Simulation summary

bare a-InGaZnO4, C atom (bonded to H, N and C; one of 2 alike) of intact adsorbed pyridine, adsorption density 0.86 nm⁻² by HSE06 ΔSCF on r²SCAN+rVV10 geometries (remark: not checked against measurements; one small patch, and a learned potential made the glass) → core-level C 1s binding-energy shift (relative to C bonded to H, N and C in gaseous pyridine) 0.62 eV
adsorbate-free Ir (111) facet, C atom (in C2H5; bonded to 2 H and C, and to Ir of the surface; one of 2 alike) of the adsorbed product of the step ZnEt* → Zn* + Et* (earlier: ZnEt2 dissociates at its bond to Et), adsorption density 0.98 nm⁻² by r²SCAN ΔSCF on r²SCAN+rVV10 geometries (remark: not checked against measurements; the product may have lower forms) → C 1s BE shift referenced to C with 3 H and one C as bonded neighbours in diethyl zinc vapour, after addition of the adsorbate-free substrate's work function -1.86 eV, initial-state part of the C 1s shift (relative to C bonded to 3 H and C in gaseous ZnEt2, after adding the adsorbate-free surface's work function) 1.51 eV, final-state (screening) part of the C 1s shift (relative to C bonded to 3 H and C in gaseous ZnEt2, after adding the adsorbate-free surface's work function) -3.37 eV
clean (110)-oriented RuAl surface, C atom (in C10H9Ru; bonded to H, 2 C and Ru; one of 6 alike) of reacted RuCp2 (split into C10H9Ru (on Al and Ru) and H (on Ru)), adsorption density 1.00 nm⁻² by r²SCAN ΔSCF on r²SCAN+rVV10 geometries (remark: not checked against measurements; other products may be lower) → C 1s core-level shift relative to C bonded to H, 2 C and Ru in gas-phase RuCp2 (adsorbate-free surface's work function added) -0.71 eV, initial-state part of the C 1s shift (relative to C bonded to H, 2 C and Ru in gaseous RuCp2, after adding the adsorbate-free surface's work function) 1.38 eV, final-state (screening) part of the C 1s shift (relative to C bonded to H, 2 C and Ru in gaseous RuCp2, after adding the adsorbate-free surface's work function) -2.09 eV
(101) face of alpha-cristobalite SiO2 carrying 4.9 hydroxyls per square nanometre as single silanols, C atom (in a molecule with no bond to the surface; bonded to H and 2 C; one of 4 alike) of intact adsorbed benzotriazole, adsorption density 0.61 nm⁻² by r²SCAN ΔSCF on r²SCAN+rVV10 geometries (remark: not checked against measurements) → core-level C 1s binding-energy shift (relative to C bonded to H and 2 C in gaseous benzotriazole, 1.38 and 1.41 Å from its heavy neighbours) -0.04 eV, initial-state part of the C 1s shift (relative to C bonded to H and 2 C in gaseous benzotriazole, 1.38 and 1.41 Å from its heavy neighbours) 0.53 eV, final-state (screening) part of the C 1s shift (relative to C bonded to H and 2 C in gaseous benzotriazole, 1.38 and 1.41 Å from its heavy neighbours) -0.57 eV
bare Ru(0001), C atom (bonded to 3 H and C) of intact adsorbed acetylacetone (enol), coverage 0.99 per nm² by r²SCAN ΔSCF on r²SCAN+rVV10 geometries (remark: not checked against measurements) → core-level C 1s binding-energy shift (relative to C bonded to 3 H and C in gaseous Hacac, 1.49 Å from its heavy neighbour, after adding the adsorbate-free surface's work function) -1.35 eV, initial-state part of the C 1s shift (relative to C bonded to 3 H and C in gaseous Hacac, 1.49 Å from its heavy neighbour, after adding the adsorbate-free surface's work function) 1.36 eV, final-state (screening) part of the C 1s shift (relative to C bonded to 3 H and C in gaseous Hacac, 1.49 Å from its heavy neighbour, after adding the adsorbate-free surface's work function) -2.71 eV
adsorbate-free Mo (110) facet, C atom (bonded to 3 H and Al, and to Mo of the surface; one of 3 alike) of intact adsorbed AlMe3, adsorption density 0.89 nm⁻² by RPBE ΔSCF on r²SCAN+rVV10 geometries (remark: not checked against measurements; at best metastable, as a reacted form is lower) → C 1s XPS chemical shift vs. gas-phase Al(CH3)3 (its C bonded to 3 H and Al), corrected by adding the work function of the surface without the adsorbate -1.49 eV
silicon (100) surface in the 2×1 reconstruction with one hydrogen atom bonded to each dimer atom, C atom (in C6H15O3Si; bonded to 2 H, O and C; one of 3 alike) of the adsorbed product of the step Si-H* + Si(OEt)4 → Si-Si(OEt)3* + EtOH, adsorption density 0.85 nm⁻² by PBEsol ΔSCF on r²SCAN+rVV10 geometries (remark: not checked against measurements; the product may have lower forms) → core-level C 1s binding-energy shift (relative to C bonded to 2 H, O and C in gaseous Si(OEt)4) -0.99 eV
diamond (C), B-H pair (B_C–H_i), charge 0, atom: C with 1 H at 1.13 Å, 3 C at 1.52 to 1.53 Å and 1 B at 1.87 Å, 1.1 Å from the defect by r²SCAN ΔSCF (remark: such values missed their lab check; it made C-H's shift too negative) → C 1s core-level shift (CLS) referenced to the ideal bulk crystal 0.32 eV
OH-terminated amorphous Al2O3 (7.2 OH nm⁻²), C atom (in C2H6In; bonded to 3 H and In; one of 2 alike) of reacted InMe3 (split into C2H6In (on O) and CH3 (on Al)), adsorption density 0.90 nm⁻² by HSE06 ΔSCF on r²SCAN+rVV10 geometries (remark: not checked against measurements; one small patch, and a learned potential made the glass; the surface is metastable, as it has a lower form; other products may be lower) → C 1s core-level shift (CLS) referenced to C with 3 H and one In as bonded neighbors in the free TMIn molecule -0.81 eV
model of the nitrided SiO2–4H-SiC(11-20) interface, C atom (bonded to 4 Si at 1.91 to 1.96 Å; 0.6 Å into the 4H-SiC from the interface) in a stack by HSE06 ΔSCF (remark: atoms' shifts narrowly missed their lab check; one small model of the interface) → core-level shift (CLS) of C 1s from its mean binding energy at interior sites of the 4H-SiC 0.79 eV
Al2O3-covered 4H-SiC(0001), C atom (bonded to 3 Si at 1.86 to 1.90 Å and 1 Al at 1.99 Å; 0.8 Å into the 4H-SiC from the interface at the C face (000-1) of 4H-SiC) in a stack by r²SCAN ΔSCF on HSE06 geometries (remark: atoms' shifts narrowly missed their lab check; one small model of the interface) → core-level shift (CLS) of C 1s from its mean binding energy at interior sites of the 4H-SiC -0.01 eV
hydroxylated anatase TiO2(001) at a terminal OH coverage of 4.7 nm⁻², C atom (in C6H6N; bonded to N and 2 C) of the adsorbed product of the step OH* + aniline → NHPh* + H2O, adsorption density 0.78 nm⁻² by r²SCAN ΔSCF on r²SCAN+rVV10 geometries (remark: not checked against measurements; the real surface's full reconstruction is left out; the product may have lower forms) → C 1s binding energy minus that of C attached to N and 2 C in gas-phase C₆H₅NH₂ -0.63 eV, initial-state part of the C 1s shift (relative to C bonded to N and 2 C in gaseous aniline) 0.78 eV, final-state (screening) part of the C 1s shift (relative to C bonded to N and 2 C in gaseous aniline) -1.41 eV